Calculated properties

| Crystal | Space group | Theory | Enthalpy of formation [eV atom⁻¹] |
|---|---|---|---|
| trigonal CoNi3Ge2 | P3m1, No. 156 | PET-OMat-S (machine-learned potential) | -0.23 |